Computed values

A 2D sheet of SnGeTe$_2$Se$_2$ was studied in MACE-MPA-0 (machine-learned potential) (remark: doubtful: the cell and its end members may not have kept one structure), where its alloy formation energy referenced to the corresponding SnGeSe$_4$ and SnGeTe$_4$ sheets equals 26.05 meV atom⁻¹.